NiPdIr2Si3Ge [Pm] was studied in PBEsol, where its mean distance from Si to its 8 nearest neighbours equals 2.536 Å and its mean distance from Ge to its 8 nearest neighbours equals 2.560 Å.
ordered Si1.5Ge0.5C [Pmm2] was studied in PBEsol, where its lattice constant a equals 3.114 Å, its lattice constant b equals 10.55 Å and its lattice constant c equals 4.789 Å.
Within LDA, niobium arsenide (110) [I4_1md] (6.1 Å thick layer) is found to have a work function of 4.11 eV.
A neutral missing silicon atom (V_Si) in β-silicon nitride [P6_3/m] (28-atom host supercell) was studied in PBEsol (remark: doubtful: the moment doesn't fit the electron count, so bands are partly filled on this k-mesh), where its net spin moment of the cell equals 3.696 μB and its largest spin moment on one atom equals 0.651 μB.
Within PET-OMat-S (machine-learned potential), Ga3AlN2P2 [Cmm2] is found to have a shear modulus (Hill average) of 64.94 GPa, a Young's modulus (Hill average) of 162.0 GPa, a Poisson's ratio (Hill average) of 0.247, a Vickers hardness (empirical estimate) of 9.806 GPa, a longitudinal speed of sound in a polycrystal of 6.703 km/s and a transverse speed of sound in a polycrystal of 3.885 km/s.
The (11-20) surface of PbCdS2 [R-3m] (4.0 Å film) was studied in PBEsol, where its electron affinity equals 3.18 eV.
MgNa4Te2BrCl [I4mm] was studied in r2SCAN, where its mean electronic relative permittivity equals 4.132.
Within PBEsol, the (001) surface of GdN [Fm-3m] (9.8 Å film) is found to have a mean distance to the nearest neighbour of 2.338 Å, a distance between the film's outermost nuclei of 7.278 Å and a shortest distance between two atoms of 2.326 Å.
Within r2SCAN+D3(BJ), a neutral native aluminum interstitial (Al_i) in Al2GaIn3P6 [P-4m2] (24-atom host supercell, chemical potentials taken from the elemental phases) (remark: doubtful: it includes the strain energy of another functional's geometry) is found to have a formation energy of 3.40 eV.
Within PBE+D3(BJ), a sheet of MnZnPCl [R3m] (1 layer) (remark: not the ground state) is found to have a cleavage energy of 0.31 J/m2.
Within WC, a phosphorus-for-silicon substitution (P_Si) (site 4 of 8) in ordered Ge0.0625Si0.9375 [Amm2] (on 1 of 30 sublattice sites) (remark: doubtful: it includes the strain energy of another functional's geometry) is found to have a substitution energy of 0.11 eV.
ordered In0.5Ga0.5N [Cm] was studied in r2SCAN, where its electron effective mass equals 0.10 m_e.
Ti2ZrHf3N6 (100) [C2/m] (4.7 Å thick layer) was studied in r2SCAN, where its surface energy equals 3.13 J/m2.
Within HSEsol, the (11-20) surface of BaYbPBr [R3m] (4.4 Å film) (remark: 4f levels left out) is found to have a theoretical band gap of 1.89 eV.
A neutral native oxygen interstitial (O_i) in alpha-lithium oxide (48-atom cell, Li-rich growth conditions) was studied in PBEsol, where its formation energy equals 6.81 eV.
ordered CsCd0.5Hg0.5Cl3 [Fm-3m] was studied in PBE (remark: doubtful), where its theoretical band gap equals 0.48 eV.